Task: estimate the evGW0 from r²SCAN result for Rb2HgTe2 [Ibam].
Answer: Eg^dir (evGW₀) 2.85 eV

Q: What does evGW0 from PBE give for rubidium azide (RbN3) [No. 63]?
A: The Eg^dir (evGW₀) is 7.94 eV.

Task: estimate the evGW0 from PBE result for SrOsCdH6 [No. 216].
Answer: Eg^dir (evGW₀) 4.05 eV

Task: estimate the evGW0 from r²SCAN result for BaCaPBr [No. 160].
Answer: Eg^dir (evGW₀) 2.98 eV